First-principles data

Within r²SCAN+U, NiCoF₆ [No. 148] is found to have a calculated electronic band gap of 1.7 eV.